Simulation summary

Task: estimate the r²SCAN result for the Cl–C complex (Cl_{C}–C_{Si}) in 4H-carborundum (4H polytype, charge +3, on the Si site with 4 C at 1.88 to 1.89 Å and the C site with 4 Si at 1.88 to 1.90 Å, atom: C with 3 C at 1.52 to 1.53 Å, part of the defect).
Answer: net Bader charge on C in the ground state -0.01 e

Q: What does r2SCAN on r2SCAN+rVV10 geometries give for a C atom (bonded to H and 2 O) of intact adsorbed HCOOH on amorphous HfO2 with 6.7 F per nm² (coverage 0.84 per nm²) (remark: one small patch, and a learned potential made the glass; the surface is metastable, as it has a lower form; at best metastable, as a reacted form is lower; a bond of the surface opens)?
A: The C Bader charge (ground state) is 1.65 e.

Q: What does r2SCAN on r2SCAN+rVV10 geometries give for a C atom (in a molecule with no bond to the surface; bonded to 2 H and 2 C) of intact adsorbed (3-aminopropyl)triethoxysilane on α-cristobalite SiO2(101) slab terminated by 2.4 Me3SiO and 2.4 OH groups per nm² of surface (adsorbed at a surface density of 0.61 × 10¹⁴ per cm²) (remark: one of several forms of this termination)?
A: The C Bader charge (ground state) is 0.05 e, the Bader charge of C with the core hole (hole charge included) is -1.09 e and the Bader electrons gained by the adsorbate upon core-hole creation (overestimates the charge transfer) is 0.09.

Task: estimate the r2SCAN on r2SCAN+rVV10 geometries result for a C atom (in C3H9Si; bonded to 3 H and Si; one of 3 alike) of reacted SiMe3Cl (split into C3H9Si (on O) and Cl (on Zr)) on hydroxylated monoclinic ZrO2(001) surface (7.5 bridging OH/nm²) (adsorbed at a surface density of 0.93 × 10¹⁴ per cm²) (remark: other products may be lower).
Answer: C Bader charge (ground state) -0.75 e, Bader charge of C with the core hole (hole charge included) -1.41 e, Bader electrons gained by the adsorbate upon core-hole creation (overestimates the charge transfer) 0.11 and full span of initial-state C 1s XPS shifts within the set of like atoms (highest − lowest) 0.32 eV

Task: estimate the r2SCAN on r2SCAN+rVV10 geometries result for a C atom (in a molecule with no bond to the surface; bonded to 2 H, O and C; one of 4 alike) of intact adsorbed Si(OEt)4 on hydroxylated α-Al2O3(0001) surface with 15.3 bridging OH groups per nm² (adsorbed at a surface density of 0.73 × 10¹⁴ per cm²).
Answer: C Bader charge (ground state) 0.46 e, Bader charge of C with the core hole (hole charge included) -0.59 e, Bader electrons gained by the adsorbate upon core-hole creation (overestimates the charge transfer) 0.07 and full span of initial-state C 1s XPS shifts within the set of like atoms (highest − lowest) 0.49 eV

Task: estimate the r2SCAN on r2SCAN+rVV10 geometries result for a C atom (bonded to 3 H and Si; one of 3 alike) of intact adsorbed SiMe3(NMe2) on bare Pt(111) (coverage 0.94 per nm²).
Answer: C Bader charge (ground state) -0.80 e, Bader charge of C with the core hole (hole charge included) -1.45 e, Bader electrons gained by the adsorbate upon core-hole creation (overestimates the charge transfer) 0.36 and full span of initial-state C 1s XPS shifts within the set of like atoms (highest − lowest) 0.20 eV

Q: What does r2SCAN on r2SCAN+rVV10 geometries give for a C atom (bonded to 3 H and N; one of 6 alike) of intact adsorbed HfCp(NMe2)3 on bare W(110) (coverage 0.88 per nm²) (remark: partly dissociated, with a bond stretched by over 18%)?
A: The C Bader charge (ground state) is 0.35 e and the full span of initial-state C 1s XPS shifts within the set of like atoms (highest − lowest) is 0.51 eV.

Task: estimate the r2SCAN on r2SCAN+rVV10 geometries result for a C atom (in CH4GaO; bonded to 3 H and Ga) of the adsorbed product of the step O-GaMe2* + H2O → O-GaMe(OH)* + CH4 (earlier: GaMe3 binds at O-H and loses Me as CH4) on hydroxylated wurtzite ZnO(0001), with 5.6 bridging OH per nm² (coverage 0.92 per nm²) (remark: the slab has an unscreened polarization field; the product may have lower forms).
Answer: C Bader charge (ground state) -0.38 e, Bader charge of C with the core hole (hole charge included) -1.21 e and Bader electrons gained by the adsorbate upon core-hole creation (overestimates the charge transfer) 0.23

Q: What does r2SCAN on r2SCAN+rVV10 geometries give for a C atom (bonded to H, 2 C and Co; one of 5 alike) of intact adsorbed CoCp(CO)2 on bare TiO2 anatase (101) surface (adsorbed at a surface density of 0.86 × 10¹⁴ per cm²)?
A: The C Bader charge (ground state) is -0.08 e, the Bader charge of C with the core hole (hole charge included) is -1.22 e, the Bader electrons gained by the adsorbate upon core-hole creation (overestimates the charge transfer) is 0.09 and the full span of initial-state C 1s XPS shifts within the set of like atoms (highest − lowest) is 0.29 eV.

Task: estimate the r2SCAN on r2SCAN+rVV10 geometries result for a C atom (bonded to H and 2 C; C-C 1.34 to 1.48 Å; one of 2 alike) of intact adsorbed aniline on bare Si(111), with adatoms and rest atoms (2×2) (coverage 0.65 per nm²) (remark: the real surface's full reconstruction is left out).
Answer: C Bader charge (ground state) -0.02 e and full span of initial-state C 1s XPS shifts within the set of like atoms (highest − lowest) 0.06 eV

Task: estimate the r2SCAN on r2SCAN+rVV10 geometries result for a C atom (in C8H13Pt; bonded to H and 2 C, and to Si of the surface) of reacted Pt(MeCp)Me3 (split into C8H13Pt (on Ge and Si) and CH3 (on Si)) on bare Si0.5Ge0.5(100) in the p(2×2) buckled-dimer reconstruction (adsorbed at a surface density of 0.82 × 10¹⁴ per cm²) (remark: one random arrangement of the alloy; other products may be lower).
Answer: C Bader charge (ground state) -0.51 e, Bader charge of C with the core hole (hole charge included) -1.35 e and Bader electrons gained by the adsorbate upon core-hole creation (overestimates the charge transfer) 0.31

Task: estimate the r2SCAN on r2SCAN+rVV10 geometries result for a C atom (in C3CoO3; bonded to O and Co, and to Si and Ti of the surface) of reacted Co(CO)3(NO) (split into C3CoO3 (on Si and Ti), N (on Si and Ti) and O (on Si and Ti)) on clean C54 TiSi2(001) surface (adsorbed at a surface density of 0.64 × 10¹⁴ per cm²) (remark: the thin slab distorts; the surface is metastable, as it has a lower form; other products may be lower).
Answer: C Bader charge (ground state) 0.18 e, Bader charge of C with the core hole (hole charge included) -0.45 e and Bader electrons gained by the adsorbate upon core-hole creation (overestimates the charge transfer) 1.01